Calculated properties

Task: estimate the BEEF-vdW result for K substituting for Rb in RbAuTe in P63/mmc (1 in 8).
Answer: ΔE_sub 0.1 eV

Q: What does MACE-MPA-0 (machine-learned potential) give for neutral V(Ga) (site 1 of 2) in MnGa2S3Te in P1, triclinic (35 atoms per supercell, pure elements as reference)?
A: The ΔE_f is 2.3 eV.